First-principles data

DFT (r2SCAN) run on InGaZnO₄ (amorphous, quench rate = 3 K/ps), O atom (bonded to 1 In, 1 Ga and 1 Zn; 3.36 Å from the defect) at an O vacancy (charge 0; the missing O was bonded to 2 In and 1 Ga; nearest metals Ga at 1.5 Å, In at 1.8 Å, In at 2.4 Å, Zn at 3.2 Å and Zn at 3.2 Å) (remark: such values missed their lab check; a learned potential made the glass) finished: oxygen-17 quadrupolar coupling C_Q = 5.15 MHz, electric-field-gradient (EFG) asymmetry η = 0.59